Task: estimate the r2SCAN result for a Zn atom (bonded to 4 O; 3.37 Å from the defect) at interstitial H (charge -1; as H on metal; nearest metals Ga at 1.6 Å, Zn at 2.4 Å, Ga at 3.3 Å, Zn at 3.4 Å and Zn at 3.5 Å) in amorphous InGaZnO4 of low density (4.75 g/cm³) (remark: not checked against measurements; a learned potential made the glass; usually not the lowest form at this charge; without the cell's charged background, about 0.2 eV higher per unit of positive charge; with the core hole its sign may differ).
Answer: initial-state Zn 1s binding-energy shift (relative to its element's mean in the defect-free film) 0.08 eV and initial-state Zn 1s binding-energy shift (relative to the same atom without the defect) -0.20 eV

Task: estimate the HSE06 result for polar Pca2₁ ZrO<sub>2</sub> containing Pb on 3.12% of cation sites together with compensating O-site vacancies on 1.56% of O sites (zero external stress, random alloy modelled by one Zr<sub>31</sub>PbO<sub>63</sub> SQS) (remark: not checked against measurements).
Answer: mean optical permittivity 4.73

Q: What does rev-vdW-DF2 give for oxygen in-diffusion at Rh(100) (10.4 O/nm² (6/cell), weakest-bound adatom, surface → subsurface (≤ 2.15 Å deep), most stable site of each, rest on the surface) (remark: not checked against measurements; the layer reconstructs the surface, and other reconstructions may be lower)?
A: The overall barrier (without zero-point energy) is 1.07 eV, the zero-point correction to the barrier is 0 eV and the rate prefactor (300 °C) is 4.9e+12 s⁻¹.

Task: estimate the HSE06 ΔSCF result for a Si atom (bonded to 2 N at 1.63 to 1.76 Å and 2 O at 1.67 to 1.68 Å; 1.6 Å from the defect's centre; 2.8 Å into the amorphous Si4O5N2 from the interface) at an N dangling bond (backed by two Si) (charge -1; 3.8 Å into the amorphous Si4O5N2 from the interface) in a stack of Si(001) with an overlayer of Si<sub>4</sub>O<sub>5</sub>N<sub>2</sub> (remark: atoms' shifts narrowly missed their lab check; one small model of the interface; the frozen core made Si's shifts 12% too large in test molecules).
Answer: core-level Si 2p binding-energy shift (relative to the same atom without the defect) -1.67 eV